Computed values

r2SCAN predicts that Sc4NiPt6Ga6 (space group Im-3m) has a volume of 16.1 Å³/atom.

r2SCAN gives CaPtAs (space group I4_1md) a volume of 21.4 Å³/atom.